Q: What does r²SCAN give for NiSi [Pnma, orthorhombic] (MnP structure with b < a < c, strained uniaxially along the (001) normal, no lateral cell relaxation) (remark: the structure may change to another form before the highest stress; past the first instability in r2SCAN)?
A: The spacing of the Ni-Ni neighbours stretched most by the load at 30% strain in tension is 3.951 Å, the spacing of the Ni-Ni neighbours stretched most by the load at 33% strain in tension is 3.932 Å, the spacing of the Ni-Ni neighbours stretched most by the load at 34.5% strain in tension is 3.914 Å and the spacing of the Ni-Ni neighbours stretched most by the load at 36% strain in tension is 3.824 Å.